{"formula": "AlGaSb2", "sg": "No. 156", "xc": "MACE-MPA-0 (machine-learned potential)", "remark": "doubtful: the cell and its end members may not have kept one structure", "formation energy referenced to the P63mc phases of AlSb and GaSb [meV per atom]": -4.416}